Calculated properties

According to r2SCAN, orthorhombic Sr3MgAl (Cmcm, orthorhombic) has an elastic constant (C44) of 17.6 GPa, an elastic constant (C55) of 11.1 GPa and an elastic constant (C66) of 18.6 GPa. According to r2SCAN, monoclinic CaSc5 (Cm, monoclinic) has an elastic constant (C46) of 1.4 GPa. At the r²SCAN+rVV10 level, monoclinic Si2Te3S (Cm, monoclinic) (remark: elastically unstable) shows an elastic constant (C46) of 1.1 GPa. At the r2SCAN level, LiMoO2(PO4) (P21/c) shows an elastic constant (C11) of 225 GPa, an elastic constant (C12) of 25.3 GPa, an elastic constant (C13) of 41.5 GPa, an elastic constant (C22) of 73.2 GPa, an elastic constant (C23) of 26.4 GPa and an elastic constant (C33) of 111 GPa. According to r2SCAN, tetragonal Mg2Zn3SeS4 (I-4m2, tetragonal) has an elastic constant (C11) of 114 GPa, an elastic constant (C12) of 31.0 GPa, an elastic constant (C13) of 56.2 GPa, an elastic constant (C33) of 92.2 GPa, an elastic constant (C44) of 34.4 GPa and an elastic constant (C66) of 15.9 GPa. According to r²SCAN+rVV10, orthorhombic AgPSe2 (P212121, orthorhombic) has an elastic constant (C44) of 11.8 GPa, an elastic constant (C55) of 9.6 GPa and an elastic constant (C66) of 7.2 GPa. According to r2SCAN, MgPd4Zn (C2/m) has an elastic constant (C11) of 189 GPa, an elastic constant (C12) of 135 GPa, an elastic constant (C13) of 117 GPa, an elastic constant (C22) of 196 GPa, an elastic constant (C23) of 100 GPa and an elastic constant (C33) of 211 GPa. According to r²SCAN+rVV10, C18H20O8P2Pb (C2) has an elastic constant (C46) of 1.9 GPa. At the r2SCAN level, rhombohedral Bi2ScInO6 (R3, rhombohedral) shows an elastic constant (C11) of 176 GPa, an elastic constant (C12) of 98.3 GPa, an elastic constant (C13) of 37.4 GPa, an elastic constant (C33) of 120 GPa, an elastic constant (C44) of 35.6 GPa and an elastic constant (C14) of 18.1 GPa. According to r2SCAN, monoclinic Y6RhS5 (C2/m, monoclinic) has an elastic constant (C44) of 59.2 GPa, an elastic constant (C55) of 60.2 GPa, an elastic constant (C66) of 48.1 GPa, an elastic constant (C15) of -13.7 GPa, an elastic constant (C25) of 14.3 GPa and an elastic constant (C35) of 0.8 GPa. At the r²SCAN+rVV10 level, orthorhombic SiTe3 (Pnma, orthorhombic) (remark: elastically unstable) shows an elastic constant (C11) of 37.4 GPa, an elastic constant (C12) of 7.0 GPa, an elastic constant (C13) of 4.7 GPa, an elastic constant (C22) of 76.5 GPa, an elastic constant (C23) of 3.6 GPa and an elastic constant (C33) of 24.4 GPa. At the r2SCAN level, beta-KSiH3 (Pnma) shows an elastic constant (C11) of 27.7 GPa, an elastic constant (C12) of 9.3 GPa, an elastic constant (C13) of 6.1 GPa, an elastic constant (C22) of 21.7 GPa, an elastic constant (C23) of 6.5 GPa and an elastic constant (C33) of 29.0 GPa. At the r2SCAN level, monoclinic MnInTiSe3 (P21/m, monoclinic) shows an elastic constant (C44) of 7.7 GPa, an elastic constant (C55) of 20.6 GPa, an elastic constant (C66) of 28.5 GPa, an elastic constant (C15) of 1.4 GPa, an elastic constant (C25) of 1.6 GPa and an elastic constant (C35) of 1.4 GPa. According to r²SCAN+rVV10, monoclinic C11H13NO (P21, monoclinic) has an elastic constant (C44) of 7.8 GPa, an elastic constant (C55) of 8.6 GPa, an elastic constant (C66) of 6.7 GPa, an elastic constant (C15) of 0.9 GPa, an elastic constant (C25) of -1.8 GPa and an elastic constant (C35) of 2.5 GPa. At the r2SCAN level, Ho4FeGa12 (Im-3m) shows an elastic constant (C11) of 162 GPa, an elastic constant (C12) of 47.1 GPa and an elastic constant (C44) of 55.2 GPa. According to r²SCAN+rVV10, monoclinic K2Ba3Cu2Sb2S10 (C2/m, monoclinic) has an elastic constant (C46) of -2.8 GPa.